compound & space group & case & functional & remark & IP [eV] \\
\hline
FeBi2F8(010) surface & C2/m & 3.7 Å slab & DFT (PBEsol) & - & 4.11 \\
GeO & - & Al_Ge in a sheet, x_Al = 6.25% & r2SCAN meta-GGA & doubtful & 4.57 \\